Calculated properties

tetragonal (P42/nmc) ZrO2 with Si on 6.25% of the cation sites (clamped to the polar phase's (001) plane at 0% biaxial strain, in its own lowest orientation, one quasi-random Zr30Si2O64 cell) was studied in r2SCAN+rVV10 (remark: this method missed its lab check; the tetragonal cell is distorted, and is tetragonal only on average), where its energy relative to the monoclinic film equals -30.6 meV per formula unit.